Computed values

Ti3Ni3InGa2 [Amm2] by DFT (r2SCAN) -> formation energy -0.49 eV/atom
Y₄Te₃S₄ [C2/m, No. 12] by PET-MAD-S 1.6 (machine-learned potential) -> formation energy -2.03 eV/atom